Calculations on PbRuTeO₆ (P312) with BEEF-vdW yield a largest spin moment on one atom of 1.423 μB.